{"formula": "Al4BAs3Sb2", "sg": "Cm", "case": "lattice parameters set to Ga4BAs3Sb2 values", "xc": "PBEsol", "calculated smallest direct gap [eV]": 0.644}
{"formula": "Sr2SnI6 (strontium tin iodide)", "sg": "C2/m", "xc": "SCAN+rVV10", "remark": "doubtful: it includes the strain energy of another functional's geometry", "energy of formation [eV per atom]": -1.66}
{"formula": "PdCuPO", "sg": "P4/nmm", "xc": "PBEsol", "lowest optical phonon at the zone centre (negative if imaginary) [cm⁻¹]": 41.48}
{"formula": "intermetallic SrCa2Ga4", "sg": "Immm", "xc": "PBEsol", "remark": "doubtful: the k-mesh, or the interpolation on it, may be too coarse; without LO-TO splitting", "top optical phonon [cm⁻¹]": 213}
{"formula": "intermetallic Ir2CoNi", "sg": "C2/m", "case": "+1.5% [100] uniaxial strain, lateral dimensions fixed", "xc": "MACE-MPA-0 (machine-learned potential)", "lowest optical phonon at the zone centre (negative if imaginary) [cm⁻¹]": 95.11}
{"formula": "intermetallic W2PtRu", "sg": "Amm2", "xc": "PBEsol", "volume [Å³ per atom]": 14.8}
{"formula": "NaLaIn2Cl6 (sodium lanthanum indium chloride)", "sg": "R3", "xc": "HSE06", "elastic constant C13 [GPa]": 8.24, "elastic constant C33 [GPa]": 14.70, "elastic constant C44 [GPa]": 5.96, "Poisson's ratio (Hill average)": 0.322, "longitudinal speed of sound in a polycrystal [km/s]": 2.546, "transverse speed of sound in a polycrystal [km/s]": 1.305}
{"formula": "intermetallic ScRhAu2", "sg": "I4/mmm", "xc": "r²SCAN-L", "volume [Å³ per atom]": 17.0}
{"formula": "Zn2LaInSi (zinc lanthanum indium silicide)", "sg": "I4mm", "case": "lattice parameters set to Mg2LaInSi values", "xc": "r2SCAN", "resistivity times mean free path, ρλ (along c) [10⁻¹⁶ Ω m²]": 13.46}
{"formula": "C54 titanium disilicide", "sg": "Fddd", "case": "+1.2% uniaxial deformation along [100]", "xc": "HSEsol", "lowest optical phonon at the zone centre (negative if imaginary) [cm⁻¹]": 191.4}
{"formula": "intermetallic SrCa3Cu2", "sg": "P4mm", "xc": "PBEsol", "lowest optical phonon at the zone centre (negative if imaginary) [cm⁻¹]": 44.41, "resistivity from phonons at 300 K (in the basal plane) [μΩ cm]": 19.26, "resistivity from phonons at 300 K (along c) [μΩ cm]": 17.28, "electron-phonon coupling constant λ": 0.276, "electrons' mean free path at 300 K [nm]": 8.947}
{"formula": "Sc2AlN3 (scandium aluminum nitride)", "sg": "I4/mmm", "case": "+1.5% uniaxial deformation along [001]", "xc": "GAM", "lowest optical phonon at the zone centre (negative if imaginary) [cm⁻¹]": -44.82}
{"formula": "intermetallic Ni2CuSn", "sg": "I4/mmm", "xc": "HSE06", "calculated band gap [eV]": 0.00}
{"formula": "intermetallic Nb3Ru", "sg": "Pm-3n", "xc": "PBEsol", "volume [Å³ per atom]": 16.6}
{"formula": "Tl2SeI4", "sg": "I4/mmm", "xc": "PBEsol", "remark": "without LO-TO splitting", "top optical phonon [cm⁻¹]": 151}
{"formula": "Hg5MnSe2Te4", "sg": "P3m1", "xc": "HSE06", "remark": "not the ground state", "net moment [μB per atom]": 0.42}